DFT results

- α-cristobalite SiO2(101) surface with 4.9 single silanol groups per nm², band of the symmetric C-H stretch of CH3 bonded to C (one mode per cell) at the reacting site before the step O-Ru(EtCp)* + N2H4 → O-Ru(NHNH2)* + EtCpH (earlier: Ru(EtCp)(dmpd) binds at O-H and loses dmpd as Hdmpd; dmpd = 2,4-dimethylpentadienyl), 1.6 nm² supercell: r2SCAN+rVV10 (remark: such values missed their lab check in r2SCAN+rVV10) harmonic wavenumber 3022 cm-1, anharmonic wavenumber (Morse estimate) 2894 cm-1, harmonic wavenumber with D in place of H 2172 cm-1